DFT results

We ran r2SCAN on orthorhombic HfSr2Se4 [Pbam] (constrained to the Sr2HfS4 lattice) (remark: without LO-TO splitting) and found that its highest phonon wavenumber at q = 0 (without LO–TO splitting) is 237 cm⁻¹.

When monoclinic CaBaN4 [C2] ((001) in-plane biaxial strain of -2%) is calculated with r2SCAN (remark: without LO-TO splitting), the highest phonon wavenumber at q = 0 (without LO–TO splitting) is 1613 cm⁻¹.

We ran HSE06 on Cd4SSeTe2 [R3m] (-0.5% biaxial strain in the (0001) plane) (remark: without LO-TO splitting) and found that its highest phonon wavenumber at q = 0 (without LO–TO splitting) is 269 cm⁻¹.

We ran LDA on cubic PtTa3 [Pm-3n] (remark: without LO-TO splitting) and found that its highest phonon wavenumber at q = 0 (without LO–TO splitting) is 235 cm⁻¹.

We ran HSE06+D3 on rhombohedral Zr3HfCl8 [R3m] (remark: without LO-TO splitting) and found that its highest phonon wavenumber at q = 0 (without LO–TO splitting) is 349 cm⁻¹.

When rhombohedral Zn2HgMgS4 [R3m] is calculated with r2SCAN (remark: without LO-TO splitting), the highest phonon wavenumber at q = 0 (without LO–TO splitting) is 381 cm⁻¹.

When orthorhombic Be2C3 [Pnnm] is calculated with LDA (remark: without LO-TO splitting), the highest phonon wavenumber at q = 0 (without LO–TO splitting) is 1891 cm⁻¹.

We ran PET-OMat-S (machine-learned potential) on orthorhombic AgPtBa6 [Amm2] (constrained to the Ca6PtAg lattice) (remark: without LO-TO splitting) and found that its highest phonon wavenumber at q = 0 (without LO–TO splitting) is 128 cm⁻¹.

We ran PBEsol on tetragonal Ti2Ta2GeSi [P4mm] (+2.25% shear, axes [110] and [001]) (remark: without LO-TO splitting) and found that its highest phonon wavenumber at q = 0 (without LO–TO splitting) is 419 cm⁻¹.

We ran optB88-vdW on trigonal PtSn2SSe5 [P3m1] (remark: without LO-TO splitting) and found that its highest phonon wavenumber at q = 0 (without LO–TO splitting) is 287 cm⁻¹.

When orthorhombic Mo3Nb2Ta [Cmmm] is calculated with PBEsol (remark: without LO-TO splitting), the highest phonon wavenumber at q = 0 (without LO–TO splitting) is 253 cm⁻¹.

When monoclinic Ga2CuLiSe2S2 [C2] (+2.4% biaxial strain in (010), no Poisson relaxation) is calculated with PET-OMat-S+D3(BJ) (machine-learned potential) (remark: without LO-TO splitting), the highest phonon wavenumber at q = 0 (without LO–TO splitting) is 377 cm⁻¹.